First-principles data

[DFT (r2SCAN)] hexagonal close-packed Zr: product of resistivity and electron mean free path in the ab plane = 16.62 10⁻¹⁶ Ω m², out-of-plane (c-axis) ρλ product = 12.02 10⁻¹⁶ Ω m²
[DFT (r2SCAN)] Pd2CuSb (P3m1): product of resistivity and electron mean free path in the ab plane = 11.79 10⁻¹⁶ Ω m², out-of-plane (c-axis) ρλ product = 22.49 10⁻¹⁶ Ω m²
[DFT (r2SCAN)] D022 TiAl3 (I4/mmm): product of resistivity and electron mean free path in the ab plane = 13.90 10⁻¹⁶ Ω m², out-of-plane (c-axis) ρλ product = 15.06 10⁻¹⁶ Ω m²
[DFT-PBEsol] Y2C (R-3m), -3% biaxial strain in the (0001) plane, other dimensions held: product of resistivity and electron mean free path in the ab plane = 13.90 10⁻¹⁶ Ω m², out-of-plane (c-axis) ρλ product = 27.60 10⁻¹⁶ Ω m², E_strained − E_unstrained = 25.72 meV/atom, ⟨σ∥⟩ (tension positive) = -6.516 GPa
[DFT-PBEsol] tetragonal YC2 (I4/mmm), pressurized to 3 GPa: product of resistivity and electron mean free path in the ab plane = 11.36 10⁻¹⁶ Ω m², out-of-plane (c-axis) ρλ product = 7.991 10⁻¹⁶ Ω m²
[DFT-PBEsol] delta′-NbN (P63/mmc), -1% biaxial strain in the (0001) plane: product of resistivity and electron mean free path in the ab plane = 24.99 10⁻¹⁶ Ω m², out-of-plane (c-axis) ρλ product = 17.20 10⁻¹⁶ Ω m², E_strained − E_unstrained = 4.957 meV/atom, ⟨σ∥⟩ (tension positive) = -7.719 GPa
[DFT-PBE] alpha-Al, (001) plane strained biaxially by +1.5%, remaining dimensions unchanged: product of resistivity and electron mean free path in the ab plane = 4.899 10⁻¹⁶ Ω m², out-of-plane (c-axis) ρλ product = 5.051 10⁻¹⁶ Ω m²
[AM05] delta-TiH2 (Fm-3m), +2% biaxial strain in the (001) plane, other dimensions held: product of resistivity and electron mean free path in the ab plane = 11.50 10⁻¹⁶ Ω m², out-of-plane (c-axis) ρλ product = 13.15 10⁻¹⁶ Ω m²
[DFT-PBEsol] Hf2ZrC2N (P-3m1): product of resistivity and electron mean free path in the ab plane = 13.23 10⁻¹⁶ Ω m², out-of-plane (c-axis) ρλ product = 24.99 10⁻¹⁶ Ω m², Poisson's ratio (Hill) = 0.197, longitudinal wave velocity of the polycrystalline aggregate = 6.785 km/s, polycrystalline transverse sound velocity = 4.170 km/s, Debye temperature from elastic constants = 595.8 K
[DFT-PBEsol] cubic AuIn2 (Fm-3m), (001) plane strained biaxially by +1.6%, remaining dimensions unchanged: product of resistivity and electron mean free path in the ab plane = 11.52 10⁻¹⁶ Ω m², out-of-plane (c-axis) ρλ product = 11.80 10⁻¹⁶ Ω m², E_strained − E_unstrained = 4.853 meV/atom, ⟨σ∥⟩ (tension positive) = 2.140 GPa
[DFT-PBEsol] white tin (Sn), under biaxial strain of -1% in the (001) plane: product of resistivity and electron mean free path in the ab plane = 7.868 10⁻¹⁶ Ω m², out-of-plane (c-axis) ρλ product = 9.216 10⁻¹⁶ Ω m², E_strained − E_unstrained = 2.071 meV/atom, ⟨σ∥⟩ (tension positive) = -1.349 GPa
[DFT (r2SCAN)] tetragonal Ti2MoCN2 (I4/mmm): product of resistivity and electron mean free path in the ab plane = 5.563 10⁻¹⁶ Ω m², out-of-plane (c-axis) ρλ product = 49.15 10⁻¹⁶ Ω m², Poisson's ratio (Hill) = 0.247, longitudinal wave velocity of the polycrystalline aggregate = 9.250 km/s, polycrystalline transverse sound velocity = 5.361 km/s, Debye temperature from elastic constants = 827.4 K